Calculated properties

Ti$_4$Nb$_2$CN$_5$ [C2/m] by r2SCAN+D3(BJ) (remark: doubtful: it includes the strain energy of another functional's geometry) → formation energy -1.6 eV atom⁻¹
Zr$_4$C$_2$NO [Cmmm] by DFT-LDA (remark: doubtful: it includes the strain energy of another functional's geometry) → formation energy -1.8 eV atom⁻¹
Ta$_5$VMo$_4$ [P4/mmm] by BEEF-vdW (remark: doubtful: it includes the strain energy of another functional's geometry) → formation energy -0.1 eV atom⁻¹
BaMoWO$_6$ [P312] by DFT (PBEsol) → formation energy -2.3 eV atom⁻¹
Bi2O3 [Pbcn] by r2SCAN+D4 (remark: doubtful: it includes the strain energy of another functional's geometry) → formation energy -1.3 eV atom⁻¹ [experiment: Bi2O3 (monoclinic, P21/c): formation enthalpy = -574 kJ/mol (298 K)]
Mg$_2$PbSe$_2$Te [Cmc2$_1$] by DFT (PBEsol) → formation energy -0.8 eV atom⁻¹
NiCu$_2$Zn$_3$ [P$\bar{3}$m1] by PET-OMat-S (machine-learned potential) → formation energy -0.1 eV atom⁻¹
Sc5O2 [C2/c] by DFT (PBEsol) → formation energy -1.7 eV atom⁻¹
BaCaPb [Pnma] by HSE06 hybrid DFT (remark: doubtful: it includes the strain energy of another functional's geometry) → formation energy -0.7 eV atom⁻¹
In$_5$N$_4$P [R3m] by PET-OMAD-S (machine-learned potential) → formation energy 0.0 eV atom⁻¹
Y$_2$ScAlO$_6$ [P2$_1$/c] by MACE-MPA-0 (machine-learned potential) → formation energy -3.6 eV atom⁻¹
Pb$_2$HgO$_2$Cl$_2$ [C2/m] by r2SCAN meta-GGA → formation energy -1.2 eV atom⁻¹
MoPdRh$_7$ [Imm2] by DFT (PBEsol) → formation energy -0.1 eV atom⁻¹
VO$_2$ [I4/m] by r2SCAN meta-GGA → formation energy -2.6 eV atom⁻¹ [experiment: VO2 (P21/c): formation enthalpy = -172 kcal/mol (298 K)]
LaAgGa$_2$Al [I$\bar{4}$m2] by r2SCAN meta-GGA → formation energy -0.6 eV atom⁻¹
HfTiAu2 [C2/m] by r2SCAN meta-GGA → formation energy -0.5 eV atom⁻¹
Ba$_3$FeRuO$_8$ [R3m] by MS-B86bl (remark: doubtful: it includes the strain energy of another functional's geometry) → formation energy -1.8 eV atom⁻¹
MoPt$_2$Se$_4$STe [P1] by MACE-MPA-0 (machine-learned potential) (remark: doubtful: it includes the strain energy of another functional's geometry) → formation energy -0.3 eV atom⁻¹
Mg$_5$In$_6$Al [Immm] by HSE06 hybrid DFT (remark: doubtful: it includes the strain energy of another functional's geometry) → formation energy -0.1 eV atom⁻¹
Zr3TiNi4In2Sb2 [C2] by HSE06 hybrid DFT → formation energy -0.7 eV atom⁻¹
ZrNi2Ge3 [I4/mmm] by PET-OMat-S (machine-learned potential) → formation energy -0.5 eV atom⁻¹
Ag$_8$Sn$_3$ [C2/m] by HSE06 hybrid DFT (remark: doubtful: it includes the strain energy of another functional's geometry) → formation energy 0.0 eV atom⁻¹
ScTaRuFe [F$\bar{4}$3m] by r2SCAN meta-GGA → formation energy -0.3 eV atom⁻¹
Pt$_2$Te$_2$Se$_3$S$_5$ [P1] by DFT-LDA (remark: doubtful: it includes the strain energy of another functional's geometry) → formation energy -0.2 eV atom⁻¹
V$_4$InAlC$_2$ [P$\bar{6}$m2] by PET-OMAD-S (machine-learned potential) → formation energy -0.5 eV atom⁻¹
TiRuO$_4$ [P2$_1$/c] by TM (remark: doubtful: it includes the strain energy of another functional's geometry) → formation energy -2.0 eV atom⁻¹
Y$_4$RuCu$_2$Zn [R$\bar{3}$m] by r2SCAN meta-GGA → formation energy -0.3 eV atom⁻¹
Pd$_4$Ge$_4$SeS$_3$ [P1] by DFT-LDA (remark: doubtful: it includes the strain energy of another functional's geometry) → formation energy -0.6 eV atom⁻¹
La$_8$Ag$_2$Al [C2/m] by HSE06 hybrid DFT (remark: doubtful: it includes the strain energy of another functional's geometry) → formation energy -0.2 eV atom⁻¹
BiAlO$_3$ [Pcca] by r2SCAN meta-GGA → formation energy -2.3 eV atom⁻¹
MnAu5Ni6 [Pmm2] by r2SCAN meta-GGA (remark: doubtful: it includes the strain energy of another functional's geometry) → formation energy 0.1 eV atom⁻¹
Ti$_3$MoSi$_4$ [Cmc2$_1$] by BLYP (remark: doubtful: it includes the strain energy of another functional's geometry) → formation energy -0.4 eV atom⁻¹